Computed values

* Hf2SnS4Se2 in Cm, monoclinic: WC (remark: doubtful: it includes the strain energy of another functional's geometry) formation enthalpy -1.11 eV per atom
* TaW3MoN5 in P3m1, neutral W-on-Mo antisite, 40-atom cell: DFT (r2SCAN) (remark: doubtful: the cells may differ in a second way, such as a distortion that only some of them made, so their differences needn't come from the stated change) displacement d_max of the most displaced host atom 0.129 Å
* Co2PdNi2(101) in I4/mmm, tetragonal, 10.0 Å film: DFT (PBEsol) net magnetic moment μ 1.07 μB/atom
* VNi2Al in Fm-3m, (110) surface, 6.1 Å film: hybrid DFT (HSE06) work function Φ 4.49 eV